SrSc2O4 (strontium scandium oxide) [Fd-3m], neutral Sc-site vacancy, 56-atom simulation cell, with respect to the elemental phases
functional: DFT-PBEsol
defect formation energy: 13.26 eV

Nb-Mo-Co compound Nb2MoCo [Fm-3m], substitutional Cr on the Nb site, 1 in every 16 substituted
functional: PBEsol+DMFT
largest long-lived d-shell local moment in the paramagnetic state: 2.371 μB
highest instantaneous on-site magnetic moment of the d electrons: 2.990 μB

Ta-W-Mo compound TaW2Mo [Fm-3m]
functional: HSE03+SOC
density of states within about 0.2 eV of the Fermi energy: 0.332 states/eV per atom
average electron speed at the Fermi level: 8.030 10⁵ m/s

ZrPbO4 (zirconium lead oxide) [I41md], (100) slab, 10.4 Å thick
functional: DFT-HSE06
computed min. direct gap: 1.942 eV

Ru-Ir-Ni-Al compound RuIr2NiAl4 [P4mm], (110) slab, 8.4 Å thick
functional: DFT-PBEsol
density of states within about 0.2 eV of the Fermi energy: 0.498 states/eV per atom

InGaAlP3 (indium gallium aluminum phosphide) [Cmc21], (110) slab, 11.6 Å thick
functional: DFT-PBEsol
surface formation energy: 0.74 J/m²

GeNbRu3Si2Ta2 [Amm2]
functional: DFT-r2SCAN
enthalpy of formation: -0.58 eV/atom

S3Se2TeZr3 [P3m1], substitutional P on the Se site (site 2 of 2), with 25% phosphorus
functional: r2SCAN+D3(BJ)
unit-cell edge length a: 3.721 Å
unit cell dimension c: 18.45 Å
mean distance between the dopant and its 3 nearest neighbours: 2.548 Å
volumetric strain based on volume per atom: -1.323 %